{"compound": "rhombohedral Pr4Si3S12", "space_group": "No. 161", "method": "r2SCAN meta-GGA", "strongest infrared line [cm-1]": 482, "strongest infrared line's intensity [km/mol]": 1292, "total infrared intensity [km/mol]": 9754, "highest polar longitudinal frequency [cm-1]": 568}
{"compound": "triclinic Ho2(C2O4)(HPO3)2·4H2O", "space_group": "No. 2", "method": "r2SCAN meta-GGA", "strongest infrared line [cm-1]": 3422, "strongest infrared line's intensity [km/mol]": 4404, "total infrared intensity [km/mol]": 22798, "highest polar longitudinal frequency [cm-1]": 3699}